Simulation summary

DFT-r2SCAN gives KAgO (space group P4/nmm) (remark: doubtful) a hole effective mass mh* harmonically averaged over directions of 2.075 m0.
DFT-r2SCAN predicts that SnPtS4 (space group Imma) has a hole effective mass mh* harmonically averaged over directions of 0.685 m0, a Hill shear modulus of 32.07 GPa, an aggregate Young's modulus Y (VRH) of 79.39 GPa, a Poisson's ratio from the Hill-averaged bulk and shear moduli of 0.238 and a longitudinal acoustic velocity (polycrystalline average) of 4.116 km s⁻¹.
DFT (LDA) gives B2PN (space group R3m) a hole effective mass mh* harmonically averaged over directions of 0.306 m0.
DFT-PBEsol gives MgLiCuSnS4 (space group I-4) a hole effective mass mh* harmonically averaged over directions of 0.638 m0, a Hill shear modulus of 20.46 GPa, an aggregate Young's modulus Y (VRH) of 54.48 GPa, a max. Γ phonon freq. (computed cell) of 389.0 1/cm, a mixing enthalpy with respect to I-42m MgCu2SnS4 and I-42m MgLi2SnS4 of 1.420 meV per atom and a Poisson's ratio from the Hill-averaged bulk and shear moduli of 0.331.
optB88-vdW predicts that Al4SeS3H4 (space group P1) (remark: doubtful: the cell isn't fully relaxed) has a hole effective mass mh* harmonically averaged over directions of 2.491 m0 and a mixing enthalpy with respect to P1 AlSeH and P1 AlSH of 4.269 meV per atom.
r2SCAN-L predicts that BeZnS2 (space group Pmn21) (remark: doubtful) has a hole effective mass mh* harmonically averaged over directions of 0.781 m0.
r2SCAN+D4 gives BaLa2O4 (space group Fd-3m) a hole effective mass mh* harmonically averaged over directions of 1.342 m0.
DFT-r2SCAN predicts that KMgAgTe2 (space group I-4m2) (remark: doubtful) has a hole effective mass mh* harmonically averaged over directions of 0.760 m0.
DFT-r2SCAN gives Lu3O4Br (space group P4/mmm) (remark: doubtful) a hole effective mass mh* harmonically averaged over directions of 1.227 m0.
HSE06+D3(BJ) predicts that ordered Si0.75Ge0.25SSe (space group P1) (remark: doubtful) has a hole effective mass mh* harmonically averaged over directions of 1.111 m0.
DFT-PBEsol predicts that ZnN6 (space group C2) has a hole effective mass mh* harmonically averaged over directions of 1.805 m0, a Hill shear modulus of 7.42 GPa, an aggregate Young's modulus Y (VRH) of 19.40 GPa, a Poisson's ratio from the Hill-averaged bulk and shear moduli of 0.307 and a longitudinal acoustic velocity (polycrystalline average) of 3.258 km s⁻¹.
DFT-r2SCAN gives RbAgTe (space group P4/nmm) (remark: doubtful) a hole effective mass mh* harmonically averaged over directions of 0.443 m0.
DFT-PBEsol gives ordered In0.8Al0.2As0.2P0.8 (space group R3m) a hole effective mass mh* harmonically averaged over directions of 0.138 m0, a Hill shear modulus of 32.86 GPa, an aggregate Young's modulus Y (VRH) of 84.82 GPa, an elastic stiffness coefficient c11 of 117.8 GPa and an elastic stiffness coefficient c12 of 45.40 GPa.
DFT-r2SCAN predicts that magnesium germanium nitride (space group I-42d) has a hole effective mass mh* harmonically averaged over directions of 0.590 m0.
v2-sregTM predicts that AuAl3As2Se2 (space group P-4m2) has a hole effective mass mh* harmonically averaged over directions of 0.359 m0.
DFT-r2SCAN gives K2TiBr4Cl2 (space group I4/mmm) (remark: doubtful) a hole effective mass mh* harmonically averaged over directions of 1.084 m0.
DFT-PBEsol gives Li2ScTlS2Se2 (space group P1) (remark: doubtful) a hole effective mass mh* harmonically averaged over directions of 1.141 m0.
DFT-r2SCAN predicts that AgZn2AlS4 (space group I-42m) has a hole effective mass mh* harmonically averaged over directions of 0.708 m0.
r2SCAN+D4 predicts that CsKTe (space group R-3m) (remark: doubtful) has a hole effective mass mh* harmonically averaged over directions of 4.734 m0.
DFT-r2SCAN predicts that Rb2Li2GeO4 (space group C2/m) has a hole effective mass mh* harmonically averaged over directions of 2.024 m0.
TASK predicts that ordered Mg0.5Hg0.5O (space group R-3m) has a hole effective mass mh* harmonically averaged over directions of 1.351 m0.
DFT-r2SCAN predicts that CaSnSi2O7 (space group C2) (remark: doubtful) has a hole effective mass mh* harmonically averaged over directions of 2.799 m0.
MGGAC predicts that ordered RbNaSe0.5Te0.5 (space group P4mm) (remark: doubtful) has a hole effective mass mh* harmonically averaged over directions of 1.312 m0.
r2SCAN+D4 gives Mg2Si2P3Bi (space group C2) a hole effective mass mh* harmonically averaged over directions of 0.290 m0.
DFT-PBEsol predicts that ordered Cs0.25Rb0.25K0.5O (space group C2) (remark: doubtful) has a hole effective mass mh* harmonically averaged over directions of 6.668 m0.
DFT-PBEsol gives ordered Mg0.5Hg0.25Zn0.25Te0.75S0.25 (space group Cm) a hole effective mass mh* harmonically averaged over directions of 0.279 m0, a Hill shear modulus of 15.56 GPa, an aggregate Young's modulus Y (VRH) of 41.78 GPa, a max. Γ phonon freq. (computed cell) of 327.5 1/cm, a mixing enthalpy with respect to I-42m Mg2HgZnS4 and I-42m Mg2HgZnTe4 of 16.54 meV per atom and a Poisson's ratio from the Hill-averaged bulk and shear moduli of 0.342.
DFT-r2SCAN predicts that NaYIn2Cl6 (space group R3) (remark: doubtful) has a hole effective mass mh* harmonically averaged over directions of 2.088 m0.
DFT-PBEsol gives BaSrCa2As2O (space group I4mm) a hole effective mass mh* harmonically averaged over directions of 0.244 m0, a Hill shear modulus of 35.84 GPa, an aggregate Young's modulus Y (VRH) of 87.57 GPa, an elastic stiffness coefficient c11 of 112.4 GPa and an elastic stiffness coefficient c12 of 31.46 GPa.
DFT-PBEsol predicts that Fe3RuGa12 (space group Amm2) (remark: doubtful: the gap is so narrow that the bands may be inverted) has a hole effective mass mh* harmonically averaged over directions of 0.643 m0.
vdW-DF-cx gives Bi3SbSe3Te3 (space group R3m) a hole effective mass mh* harmonically averaged over directions of 0.322 m0.
DFT-PBEsol predicts that HfTiSnO6 (space group P312) has a hole effective mass mh* harmonically averaged over directions of 1.189 m0, a Hill shear modulus of 105.7 GPa, an aggregate Young's modulus Y (VRH) of 270.1 GPa, a max. Γ phonon freq. (computed cell) of 708.8 1/cm, a mixing enthalpy with respect to P-31m Ti2SnO6 and P-31m Hf2SnO6 of 11.18 meV per atom and a Poisson's ratio from the Hill-averaged bulk and shear moduli of 0.278.
BEEF-vdW gives Ti2HgI2Br2 (space group C2/m) (remark: doubtful: it relaxed to a cell whose proportions differ from the given one's by over 8%) a hole effective mass mh* harmonically averaged over directions of 2.221 m0, a Hill shear modulus of 6.68 GPa, an aggregate Young's modulus Y (VRH) of 16.53 GPa, a max. Γ phonon freq. (computed cell) of 278.9 1/cm, a Poisson's ratio from the Hill-averaged bulk and shear moduli of 0.236 and a longitudinal acoustic velocity (polycrystalline average) of 1.997 km s⁻¹.